TASK on r2SCAN geometries gives GaN:Ge (P63mc, [Ge] = 1.2×10²¹ cm⁻³, 2.78% of N sites) (periodically repeated neutral dopants, lattice constants fixed at the undoped r2SCAN values, no SOC) (remark: not checked against measurements; the valence band edge is ill-defined) a computed mean energy of the minority-spin Ge p level in the gap (above the valence band edge) of 1.12 eV, a computed bottom of the minority-spin Ge p level in the gap (above the valence band edge) of 0.77 eV, a computed top of the minority-spin Ge p level in the gap (above the valence band edge) of 1.62 eV, a filling of the minority-spin Ge p level in the gap of 67 % and a share on Ge of the minority-spin Ge p level in the gap of 31 %.